## a-In-Zn-O (cation ratio In:Zn = 1:2), O atom (bonded to 2 In and 2 Zn; 3.14 Å from the defect) at an O vacancy (charge +2; the missing O was bonded to 2 In and 2 Zn; nearest metals In at 2.4 Å, In at 2.4 Å, Zn at 2.5 Å, Zn at 2.5 Å and Zn at 2.8 Å)
HSE06 on r2SCAN geometries results
remark: such values missed their lab check; a learned potential made the glass; includes a lasting rearrangement of the glass
C_Q(¹⁷O): 2.93 MHz

## amorphous Ga-Zn oxide (Ga:Zn = 2:1), O atom (neighbours Ga at 1.82 Å (which has 5 O), Ga at 1.82 Å (4 O), Zn at 1.98 Å (4 O); 2.67 Å from the defect) at interstitial H (charge -1; as H on metal; nearest metals Ga at 1.5 Å, Zn at 2.4 Å, Ga at 2.5 Å, Ga at 2.9 Å and Ga at 3.3 Å)
HSE06 on r2SCAN geometries results
remark: such values missed their lab check; a learned potential made the glass; usually not the lowest form at this charge
C_Q(¹⁷O): 5.52 MHz
asymmetry parameter η of the electric field gradient tensor: 0.85

## amorphous In-Ga-Zn oxide (In:Ga:Zn = 1:4:1), O atom (bonded to 1 In, 1 Ga and 1 Zn; 3.54 Å from the defect) at an O vacancy holding one H (charge +1; as H on metal; the missing O was bonded to 1 In, 1 Ga and 1 Zn; nearest metals Ga at 2.1 Å, Zn at 2.1 Å, In at 2.7 Å, Ga at 2.7 Å and Zn at 3.1 Å)
DFT-r2SCAN results
remark: such values missed their lab check; a learned potential made the glass; the sign means little, as η is near 1
C_Q(¹⁷O): 5.24 MHz
asymmetry parameter η of the electric field gradient tensor: 0.99

## amorphous multicomponent oxide with In, Ga and Zn cations in a mole ratio of 2:3:1, O atom (bonded to 1 In and 2 Ga; 3.08 Å from the defect) at an O vacancy holding one H (charge -1; as H on metal; the missing O was bonded to 1 In, 2 Ga and 1 Zn; nearest metals Ga at 1.6 Å, Ga at 1.8 Å, Zn at 2.5 Å, In at 2.8 Å and Ga at 3.3 Å)
DFT-r2SCAN results
remark: such values missed their lab check; a learned potential made the glass; metals trap two of the electrons, and in HSE06 such forms are almost never as stable as charge +1
C_Q(¹⁷O): 5.55 MHz
asymmetry parameter η of the electric field gradient tensor: 0.79

## amorphous multicomponent oxide with In, Ga and Zn cations in a mole ratio of 2:1:3, O atom (bonded to 2 In and 2 Zn; to 2 In and 1 Zn without the defect; 3.89 Å from the defect) at interstitial H (charge -1; as a hydroxyl; nearest metals Zn at 2.5 Å, In at 2.5 Å, Zn at 2.5 Å, Zn at 2.6 Å and In at 2.7 Å)
DFT-r2SCAN results
remark: such values missed their lab check; a learned potential made the glass; it may ionize in a larger cell; metals trap two of the electrons, and in HSE06 such forms are almost never as stable as charge +1
C_Q(¹⁷O): 2.98 MHz
asymmetry parameter η of the electric field gradient tensor: 0.45

## a-Ga-Zn-O (cation ratio Ga:Zn = 5:1), O atom (bonded to 3 Ga; to 4 Ga without the defect; 3.62 Å from the defect) at interstitial H (charge +1; as a hydroxyl; nearest metals Ga at 2.5 Å, Ga at 2.6 Å, Ga at 2.6 Å, Ga at 2.7 Å and Ga at 3.3 Å)
HSE06 on r2SCAN geometries results
remark: such values missed their lab check; a learned potential made the glass; includes a lasting rearrangement of the glass
C_Q(¹⁷O): 4.25 MHz

## am-Ga2O3, O atom (bonded to 4 Ga at 1.83 to 2.31 Å), quenched, defect-free, sample ID 5
LAK on r2SCAN geometries results
remark: such values missed their lab check; a learned potential made the glass
C_Q(¹⁷O): -3.16 MHz

## a-Ga-Zn-O (cation ratio Ga:Zn = 1:1), O atom (bonded to 1 Ga and 3 Zn; 2.73 Å from the defect) (the lower in coupling of 2 such) at an O vacancy (charge +2; the missing O was bonded to 2 Ga and 2 Zn; nearest metals Ga at 1.8 Å, Ga at 2.0 Å, Zn at 2.1 Å, Zn at 2.6 Å and Zn at 3.4 Å)
DFT-r2SCAN results
remark: such values missed their lab check; a learned potential made the glass
C_Q(¹⁷O): -3.81 MHz
asymmetry parameter η of the electric field gradient tensor: 0.22

## a-In-Zn-O (cation ratio In:Zn = 1:3), O atom (bonded to 4 Zn at 1.93 to 2.04 Å), quenched, defect-free, sample ID 5
r2SCAN with semicore states results
remark: such values missed their lab check; a learned potential made the glass
C_Q(¹⁷O): -1.80 MHz